According to HSE06 hybrid DFT, Nb5Sn (Cmmm) has a near-Fermi-level density of states (DOS, window half-width ≈ 0.2 eV) of 0.620 states/eV per atom, a G_VRH of 58.38 GPa, a VRH Young's modulus of 157.7 GPa, a Poisson's ratio (Voigt–Reuss–Hill average) of 0.351, a longitudinal sound speed in the polycrystalline material of 5.370 km s⁻¹ and a polycrystalline shear wave velocity of 2.574 km s⁻¹. At the GGA-PBEsol level, Hf3B2N (P-3m1) (+2.4% uniaxial strain along [0001]) shows a near-Fermi-level density of states (DOS, window half-width ≈ 0.2 eV) of 0.298 states/eV per atom, an elastic strain energy of 6.637 meV per atom and a uniaxial normal stress (compression negative) of 6.642 GPa. According to HSE03, Y3ScGeBiS2 (Pm) has a near-Fermi-level density of states (DOS, window half-width ≈ 0.2 eV) of 0.260 states/eV per atom. At the LAK level, Ti3Ru4 (I4/mmm) shows a near-Fermi-level density of states (DOS, window half-width ≈ 0.2 eV) of 0.967 states/eV per atom.